Ca₂O₄Pt (Cmmm, no. 65) / r²SCAN / lattice thermal conductivity along the most conductive direction at 300 K (BTE, r2SCAN) 42.84 W/(m·K)
Ga₅S₂₁Y₉ (R3, no. 146) / r²SCAN / lattice thermal conductivity along the most conductive direction at 300 K (BTE, r2SCAN) 0.59 W/(m·K)
BaN₃W (P2₁/c, no. 14) / r²SCAN / lattice thermal conductivity along the most conductive direction at 300 K (BTE, r2SCAN) 3.87 W/(m·K)
Cu2GaAlTe2S2 (C2) / r²SCAN / lattice thermal conductivity along the most conductive direction at 300 K (BTE, r2SCAN) 5.36 W/(m·K)